Simulation summary

N2H4 on hydroxylated bixbyite Y2O3(111) with 3.1 bridging OH per nm², molecular adsorption, coverage 0.52 nm⁻² / rev-vdW-DF2//r2SCAN+rVV10 (remark: not checked against measurements) / E_ads (negative for stable adsorption) -1.17 eV
Cl2 adsorbed on Ru(0001), with a quarter layer of O in hcp hollows (2×2), coverage 0.99 per nm², intact / r2SCAN+rVV10 (remark: not checked against measurements; a lower site may have been missed; at best metastable, as a reacted form is lower in r2SCAN+rVV10) / E_ads (negative for stable adsorption) -0.26 eV
atomic F adsorbed on fluorinated hexagonal La2O3(0001), with 15.0 F per nm², 0.83/nm² coverage / RPBE-D3//r2SCAN+rVV10 (remark: not checked against measurements; one of several forms of this termination; the surface is metastable, as it has a lower form; a bond of the surface opens) / E_ads (negative for stable adsorption) -2.95 eV / adsorption energy using one-half the total energy of free F2 as the zero -1.97 eV
CF3COOH/fluorinated m-HfO2(-111) (18.3 F nm⁻²), molecular adsorption, coverage 0.76 nm⁻² / RPBE-D3//r2SCAN+rVV10 (remark: not checked against measurements; the surface is metastable, as it has a lower form; a bond of the surface opens) / E_ads (negative for stable adsorption) -0.65 eV
CO adsorbed on Rh(111) precovered with 4.0 I per nm², 1.01 nm² cell / optB88-vdW//rev-vdW-DF2 (remark: the same calculation in rev-vdW-DF2 missed its lab check on clean surfaces) / adsorption energy (negative values indicate binding) -1.86 eV / change in adsorption energy relative to the clean surface (positive = weaker binding) 0.14 eV
HfCl4 adsorbed on GaN(10-10), with one OH on each top Ga and one H on each top N, coverage 1.01 per nm², intact / rev-vdW-DF2//r2SCAN+rVV10 (remark: not checked against measurements) / E_ads (negative for stable adsorption) -2.13 eV
(benzene)(1,3-cyclohexadiene)ruthenium adsorbed on TiN(111), with a full layer of O in the places of the next N, molecular adsorption, coverage 1.08 nm⁻² / rev-vdW-DF2 (remark: not checked against measurements; an idealized termination; a bond of the surface opens) / E_ads (negative for stable adsorption) -0.66 eV
AlClF2 on Al/Ir-terminated IrAl(110) / r2SCAN+rVV10//rev-vdW-DF2 (remark: the same calculation in rev-vdW-DF2 missed its lab check) / adsorption energy (negative values indicate binding) -2.47 eV / E_f (vs. Al(s), HCl(g), HF(g), H2(g)) -6.05 eV
NMe3 adsorbed on Si(100)-(2×1), with one Cl on each dimer atom, molecular adsorption, coverage 0.85 nm⁻² / rev-vdW-DF2//r2SCAN+rVV10 (remark: not checked against measurements) / E_ads (negative for stable adsorption) -0.27 eV
SiH4 adsorbed on fluorinated α-Al2O3(0001), with 5.1 terminal F and 5.1 bridging F per nm², coverage 0.73 per nm², intact / HSE06-D3//r2SCAN+rVV10 (remark: not checked against measurements) / E_ads (negative for stable adsorption) -0.35 eV
HF adsorbed on an amorphous Si3N4 surface carrying 4.3 NH2 and 4.3 NH groups per nm², molecular adsorption, coverage 0.86 nm⁻² / RPA+rSE@PBEsol//r2SCAN+rVV10 (remark: not checked against measurements; one small patch, and a learned potential made the glass; the surface is metastable, as it has a lower form) / E_ads (negative for stable adsorption) -0.92 eV
H2O adsorbed on α-quartz SiO2(10-10) with 7.6 vicinal silanols per nm², molecular adsorption, coverage 0.76 nm⁻² / ωB97M-V//r2SCAN+rVV10 (remark: the same calculation in r2SCAN+rVV10 missed its lab check) / E_ads (negative for stable adsorption) -0.56 eV
CH2CCHC(CH2)OH on the (111) surface of molybdenum / RPBE//rev-vdW-DF2 (remark: the same calculation in rev-vdW-DF2 missed its lab check) / adsorption energy (negative values indicate binding) -2.21 eV / formation energy relative to CH4(g), H2O(g) and H2(g) 6.10 eV
AlMe2Cl adsorbed on fluorinated monoclinic ZrO2(001), with 7.5 bridging F per nm², molecular adsorption, coverage 0.93 nm⁻² / HSE06-D3//r2SCAN+rVV10 (remark: not checked against measurements; counts from the monomer, though the vapour can be largely dimers) / E_ads (negative for stable adsorption) -2.15 eV
SiH2(NEt2)2 adsorbed on bare C54-TiSi2(001), molecular adsorption, coverage 0.64 nm⁻² / r2SCAN+rVV10 (remark: not checked against measurements; partly dissociated, with a bond stretched by over 18%; the thin slab distorts; the surface is metastable, as it has a lower form) / E_ads (negative for stable adsorption) -1.73 eV
SF4 on O-precovered Ir(111) (quarter monolayer, fcc hollows, 2×2 periodicity), molecular adsorption, coverage 0.98 nm⁻² / rev-vdW-DF2 (remark: not checked against measurements; at best metastable, as a reacted form is lower in r2SCAN+rVV10) / E_ads (negative for stable adsorption) -0.38 eV
MoO2Cl2 on Ge(100)-(2×1) with each dimer atom capped by a single Cl, molecular adsorption, coverage 0.78 nm⁻² / rev-vdW-DF2//r2SCAN+rVV10 (remark: not checked against measurements) / E_ads (negative for stable adsorption) -0.31 eV
N(CH3)3 on δ-Ni2Si(100), Ni-terminated, in the b < a < c axis setting / RPBE//rev-vdW-DF2 (remark: the same calculation in rev-vdW-DF2 missed its lab check) / adsorption energy (negative values indicate binding) -0.58 eV / formation energy relative to CH4(g), NH3(g) and H2(g) 2.59 eV
SiH2Br2 adsorbed on Si-terminated t-MoSi2(112) / optB88-vdW//rev-vdW-DF2 (remark: the same calculation in rev-vdW-DF2 missed its lab check) / adsorption energy (negative values indicate binding) -0.55 eV / formation energy relative to HBr(g), SiH4(g) and H2(g) -2.12 eV
AlMe2Cl adsorbed on hydroxylated β-Ga2O3(010), with 5.8 terminal OH and 5.8 bridging OH per nm², molecular adsorption, coverage 0.73 nm⁻² / RPBE-D3//r2SCAN+rVV10 (remark: not checked against measurements; counts from the monomer, though the vapour can be largely dimers) / E_ads (negative for stable adsorption) -1.70 eV
CO2 adsorbed on Al-terminated γ-TiAl(110) / r2SCAN+rVV10//rev-vdW-DF2 (remark: the same calculation in rev-vdW-DF2 missed its lab check; the slab's lower magnetic state isn't used) / adsorption energy (negative values indicate binding) -1.26 eV / formation energy relative to H2O(g), CH4(g) and H2(g) 1.07 eV
adsorbed PH3 on the Si0.5Ge0.5(100)-2×1 surface with singly H-terminated dimers (one H per dimer atom), molecular adsorption, coverage 0.82 nm⁻² / r2SCAN+rVV10 (remark: not checked against measurements; one random arrangement of the alloy) / E_ads (negative for stable adsorption) -0.23 eV
Al(CH3)ClF adsorbed on Al-terminated RuAl(100) / rev-vdW-DF2 (remark: this method missed its lab check) / adsorption energy (negative values indicate binding) -2.32 eV / ΔE_f (vs. Al(s), CH4(g), HCl(g), HF(g), H2(g)) -4.11 eV
HCl adsorbed on Si-terminated PtSi(011) (axes b < a < c) / r2SCAN+rVV10//rev-vdW-DF2 (remark: the same calculation in rev-vdW-DF2 missed its lab check) / adsorption energy (negative values indicate binding) -0.26 eV